Calculated properties

Cu on Ga's site with added H near the interface of amorphous Al2O3 on amorphous InGaZnO4, 1.9 Å into the amorphous InGaZnO4 from interface 1
functional: DFT (r2SCAN)
remark: one site in one model; one charge is only metastable; the glass itself may hold the carrier; the same calculation in HSE06 missed its lab check
trap energy E_T − E_V for the 0/-1 transition, with respect to the a-InGaZnO4 valence band: 1.96 eV

an O vacancy with added 2 H near the interface of amorphous SiO2 on amorphous InGaZnO4, 6.4 Å into the amorphous InGaZnO4 from interface 1
functional: DFT (r2SCAN)
remark: one site in one model; one charge is only metastable; the passivant doesn't stay bonded at the defect; includes a wider rearrangement of the stack; an unsure charge correction; its depth differs with its charge; the same calculation in HSE06 missed its lab check
trap energy E_T − E_V for the +4/+3 transition, with respect to the a-InGaZnO4 valence band: 3.12 eV